DFT results

With LDA, we obtain for an orthorhombic palladium monosilicide(010) slab (5.2 Å film) (remark: doubtful) an average DOS within approximately ±0.2 eV of the Fermi level of 0.372 states/eV per atom.
Calculations on the (11-20) surface of Ni3Cu3Al2 in R-3m (4.1 Å film) with PBE yield an average DOS within approximately ±0.2 eV of the Fermi level of 0.756 states/eV per atom.
With r2SCAN, we obtain for a zirconium(III) nitride(10-10) slab in P63/mmc (11.0 Å film) an average DOS within approximately ±0.2 eV of the Fermi level of 0.378 states/eV per atom.
Calculations on a copper(001) slab in Fm-3m (5.5 Å film) with r2SCAN yield an average DOS within approximately ±0.2 eV of the Fermi level of 0.304 states/eV per atom.